r²SCAN+rVV10 run on Co3NaO6 (No. 12) finished: shear modulus G = 45.8 GPa, Young's modulus E = 116 GPa
DFT (r2SCAN) run on Rh2SrSb2 (No. 129), spin-restricted finished: E_f = -0.8 eV/atom
DFT (r2SCAN) run on CrCoNd2O6 (No. 14) finished: density ρ = 7.37 g/cc, ΔE vs. competing phases = -6 meV per atom
DFT (PBE) run on TmOs3B2 (P6/mmm) finished: bulk modulus = 262 GPa